Task: estimate the rVV10 result for As replacing Te (AsTe) (site 2 of 3) in triclinic Zr₂Ti₂Se₅Te₃ in No. 1 (site fraction 1/9).
Answer: length of lattice vector a 6.544 Å, b-axis lattice constant 7.396 Å, lattice constant c 7.403 Å, average distance from the dopant site to its 3 nearest neighbors 2.648 Å and atomic volume change ΔΩ/Ω0 -0.993 %

Q: What does PBEsol give for orthorhombic SrFe₂NAs in No. 63?
A: The lowest optical phonon frequency at Γ (imaginary shown as negative) is 134.8 cm^-1.

Q: What does MS-PBEl give for a (100)-oriented film of CuZn₂Al (thickness ≈ 9 Å, indices referred to the ordered cell)?
A: The work function is 4.42 eV.

Q: What does r2SCAN give for Mo substituting for Ta in TaRu3B in Pm-3m (1 in 8)?
A: The N(E) within ~0.4 eV of EF is 0.318 states/eV per atom.